DFT results

Crystal; Case; Method; Remark; Bader charge on Ga in the ground state [e]; Atoms-in-molecules (AIM) charge on Ga with the core vacancy present and its charge counted [e]
clean (10-10)-oriented GaN surface; "surface Ga atom (bonded to 3 N, and to O of the adsorbate; level with the adsorbate-free surface's top heavy atom) beside intact adsorbed HCOOH, coverage 1.01 per nm²"; r2SCAN on r2SCAN+rVV10 geometries; at best metastable, as a reacted form is lower; 1.69; 2.00